First-principles data

Q: What does hybrid DFT (HSE06) give for the Ga–S complex (Ga_i–S_O) in monoclinic gallium(III) oxide (minimum-energy configuration at every charge state) (remark: not checked against measurements)?
A: The lowest principal value of the elastic dipole tensor for q = +1, EF = E_VBM (positive = expansive) is 32.5 eV, the middle principal elastic dipole moment at charge +1, Fermi level at VBM (sign convention: positive expands the crystal) is 36.3 eV and the most positive principal value of the elastic dipole tensor for charge state +1, Fermi level pinned at the VBM (positive for an expansive defect) is 45.8 eV.

Q: What does r²SCAN+rVV10 give for rock salt GaN with Be on 4.17% of the cation sites and Ge on 4.17% of the cation sites (stress-free, one quasi-random Ga44Be2Ge2N48 cell) (remark: not checked against measurements)?
A: The unit-cell edge length a is 4.206 angstrom.

Task: estimate the DFT (r2SCAN) result for vacancy-mediated Na diffusion in IrAl (Pm-3m, no. 221) (substitutional on the Ir site, paired with V_Ir).
Answer: Bader charge on Na in the most stable configuration 0.73 e, m_Na, lowest-energy state 0 μB, defect relaxation volume in the ground state -1.4 Å3, closest Na-Al contact in the lowest-energy structure 2.61 angstrom and closest Na-Ir contact in the lowest-energy structure 2.98 angstrom

Task: estimate the HSE06 ΔSCF on r²SCAN+rVV10 geometries result for a Cl atom (in Cl3V; bonded to V; accepting an H bond from O; one of 2 alike) of the adsorbed product of the step O-H* + VCl4 → O-VCl3* + HCl on low-cristobalite SiO2 (101) facet terminated by single silanols at 4.9/nm² (coverage 0.61 × 10¹⁴ cm⁻²) (remark: not checked against measurements; the product may have lower forms).
Answer: EB(Cl 2p3/2) − EB(Cl 2p3/2, Cl bonded to H in HCl gas) -2.72 eV

Task: estimate the HSE06 on r²SCAN geometries result for an O vacancy with one H 3.0 Å away (charge 0; as H on metal; the missing O was bonded to 1 In, 1 Ga and 1 Zn; the metals nearest to the vacant site are Zn at 1.7 Å, In at 2.1 Å, Ga at 2.5 Å, Zn at 3.2 Å and Zn at 3.5 Å) in amorphous InGaZnO4 generated with a cooling rate of 270 K/ps (remark: not checked against measurements; a learned potential made the glass; this form is never the stable one in HSE06).
Answer: In, Ga and H hyperfine-induced ESR width (SD of the full spectrum about its centre) 123.0 mT, standard deviation of the full EPR spectrum due to In, Ga and H hyperfine splittings excluding the largest-contributing nucleus 9.8 mT and spin PR (fraction of the ~170-atom supercell) 0.041

Q: What does RPBE//rev-vdW-DF2 give for the reaction Si2Cl6* → 2 SiCl3* on Ni-terminated δ-Ni2Si(100) (axes b < a < c) precovered with 13.4 Si per nm² (surface cell area 1.05 nm²) (remark: the surface itself rearranges; a lower path, on which other bonds change too, may exist; only an estimate, as no saddle converged)?
A: The reverse reaction barrier with respect to separately adsorbed products is 2.90 eV.

Q: What does PBEsol on HSE06 geometries give for the Sc–C complex (Sc_Hf–C_O) in monoclinic hafnia (charge +1, spin 1, on the O site with 3 Hf at a mean 2.08 Å, about C1 symmetry, nucleus: Sc with 6 O at 2.06 to 2.19 Å and 1 C at 2.31 Å, part of the defect, 2.31 Å from the atom with the most spin) (remark: not checked against measurements; the ground state is unsure)?
A: The CQ(⁴⁵Sc) is 15.5 MHz.

Q: What does r²SCAN on r²SCAN+rVV10 geometries give for the adsorbed product of the step WCl5 → WCl4* + Cl* on clean (111) surface of rhodium (coverage 1.01 × 10¹⁴ cm⁻²) (remark: the product may have lower forms)?
A: The electron work function (EWF) with adsorbate is 5.17 eV.